First-principles data

| Crystal | Space group | Case | Functional | Remark | Result |
|---|---|---|---|---|---|
| In3ScN4 | P3m1, No. 156 | (0001) in-plane biaxial strain of +1.6% | DFT (PBEsol) | - | average volume per atom 15.3 Å³/atom |
| PbSiN2 | R3m | - | PBE+D3(BJ) | without LO-TO splitting | maximum zone-center phonon frequency (no LO-TO splitting) 934 cm⁻¹ |
| Zr5Hf2N7 | R-3m, No. 166 | (0001) plane strained biaxially by -2.25%, remaining dimensions unchanged | DFT (PBE) | - | computed VBM–CBM gap 0.00 eV |
| SnSi2O6 | C222 | at 4 GPa | HSE03 | - | computed lowest direct bandgap 4.820 eV |
| CsKH6SnO6 | R3, No. 146 | - | DFT (PBE) | - | average volume per atom 12.3 Å³/atom |
| brookite TiO2 | Pbca | -1.5% uniaxial strain along [010], other dimensions held | DFT (PBE) | - | E_strain 2.482 meV/atom; uniaxial stress (+ tensile, − compressive) -4.336 GPa |
| AlScY2N4 | R-3m, No. 166 | - | HSE06+D3(BJ)-ATM | - | computed lowest direct bandgap 2.370 eV |
| Ce2SnO6 | P-3m1 | - | HSE06 hybrid DFT | - | computed lowest direct bandgap 3.215 eV |
| SnHfZnMgO6 | R3, No. 146 | +2.4% [0001] uniaxial strain, lateral dimensions fixed | r2SCAN meta-GGA | - | E_strain 5.075 meV/atom; uniaxial stress (+ tensile, − compressive) 6.220 GPa |
| kappa-alumina | - | (010) in-plane biaxial strain of +2.4% | DFT (PBE) | - | E_strain 11.12 meV/atom; ⟨σ∥⟩ (tension positive) 7.935 GPa |
| Zn2SSe | P3m1 | -1% biaxial strain in the (0001) plane | r2SCAN meta-GGA | without LO-TO splitting | maximum zone-center phonon frequency (no LO-TO splitting) 308 cm⁻¹ |
| TaCr2MoN4 | Pmm2 | - | DFT (PBEsol) | - | ρ 9.931 g/cm3; average distance from each atom to its closest neighbor 2.091 Å; unit-cell edge length a 2.785 Å; unit-cell parameter b 5.457 Å; length of lattice vector c 4.807 Å; mean Ta-site bond distance (CN = 6) 2.141 Å |
| LiFeS2O8 | C2/m | at 6 GPa | DFT (PBEsol) | - | average volume per atom 10.0 Å³/atom |
| CsNaTe | P4/nmm, No. 129 | - | r2SCANh | - | computed lowest direct bandgap 2.350 eV |
| Al2WMn | P4/mmm, No. 123 | keeping the MnFeAl2 lattice | DFT (PBE) | - | density of electronic states g(E) within roughly 0.2 eV on either side of the Fermi level 0.847 states/eV per atom; average Fermi velocity 3.660 10⁵ m/s; spin polarisation near the Fermi level -23.30 %; highest spin magnetic moment among all atomic sites 2.332 Bohr magnetons |
| CuRuTaTi | P4mm, No. 99 | - | SCAN | - | density of electronic states g(E) within roughly 0.2 eV on either side of the Fermi level 0.554 states/eV per atom; average Fermi velocity 2.683 10⁵ m/s |
| zirconium dialuminide | Fddd, No. 70 | - | DFT (PBE) | - | density of electronic states g(E) within roughly 0.2 eV on either side of the Fermi level 0.831 states/eV per atom |
| Y4GaN5 | R-3m | - | DFT (PBE) | - | computed VBM–CBM gap 0.54 eV |
| VTa3O10 | Pm, No. 6 | - | DFT (PBEsol) | doubtful | electron effective mass m* 2.40 mₑ |
| CsCl-type HgLa | Pm-3m, No. 221 | - | PBEsol+SOC | without LO-TO splitting | maximum zone-center phonon frequency (no LO-TO splitting) 79 cm⁻¹ |
| naquite (iron monosilicide) | - | ε_[111] = +1.6%, uniaxial | DFT (PBEsol) | - | average volume per atom 10.8 Å³/atom |
| Tl6SiGeF14 | Cmmm, No. 65 | pressure: 6 GPa | revPBE | - | computed lowest direct bandgap 3.422 eV |
| NbWS3Se | P3m1, No. 156 | keeping the WVS3Se lattice | PBE+D3(BJ) | - | density of electronic states g(E) within roughly 0.2 eV on either side of the Fermi level 0.432 states/eV per atom |
| HfCd2GeO6 | R3, No. 146 | - | DFT (PBEsol) | - | electron effective mass m* 0.28 mₑ |
| Ni6Pt3Fe2Mn | Pmm2, No. 25 | (100) in-plane biaxial strain of +2.4% | MACE-MPA-0 (machine-learned potential) | - | E_strain 10.96 meV/atom; ⟨σ∥⟩ (tension positive) 5.520 GPa |
| BAlSb2 | P3m1, No. 156 | - | DFT (PBEsol) | - | average volume per atom 23.2 Å³/atom |
| NiRuSi | F-43m, No. 216 | - | DFT (PBE) | - | ρ 7.445 g/cm3; average distance from each atom to its closest neighbor 2.387 Å; unit-cell edge length a 5.513 Å; mean Ru-site bond distance (CN = 4) 2.387 Å |
| AlP2N3 | C2/m | - | r2SCAN meta-GGA | - | density of electronic states g(E) within roughly 0.4 eV on either side of the Fermi level 0.139 states/eV per atom |
| zinc-blende AlP | F-43m | -1.6% biaxial strain in the (111) plane | GFN1-xTB (tight binding) | - | E_strain 5.470 meV/atom; ⟨σ∥⟩ (tension positive) -2.631 GPa |
| Si2Bi2O | I4/mmm, No. 139 | pressure: 1 GPa | DFT (PBE) | - | unit-cell edge length a 5.327 Å; length of lattice vector c 10.54 Å; ρ 5.440 g/cm3; average distance from each atom to its closest neighbor 2.122 Å; shortest bond length from O to its first coordination sphere 1.642 Å; longest center-to-vertex distance in the O coordination polyhedron 1.642 Å |
| PbLi2NAs | P4/mmm, No. 123 | (001) in-plane biaxial strain of +1% | MACE-MPA-0 (machine-learned potential) | without LO-TO splitting | maximum zone-center phonon frequency (no LO-TO splitting) 467 cm⁻¹ |
| Ga4N3As | Cm | - | DFT (PBE) | - | density of electronic states g(E) within roughly 0.2 eV on either side of the Fermi level 0.084 states/eV per atom |